Computed values

the reactant complex of the gas-phase abstraction Ru(CH2CHCHCH2)(PhEt) + NH2 → Ru(cyclo[C(CHCH3)CHCHCHCHCH])(CH2CHCHCH2) + NH3, doublet; PhEt: ethylbenzene / ωB97X-D3(BJ) / entropy difference ΔS vs. free reactants (298 K, 1 bar) -120.8 J/(mol K) / q_Hirshfeld (first reactant fragment) 0.04 e / spin density summed over the first reactant's atoms 0.01